Calculated properties

With DFT-PBEsol, we obtain for the neutral point defect V_K (9-fold site) in Cs3RbK2Bi2 (P3m1) (32-site supercell) an avg. 1NN radial relaxation around the defect (+ outward, − inward) of -0.180 Å and a greatest distance moved by any host atom of 0.353 Å.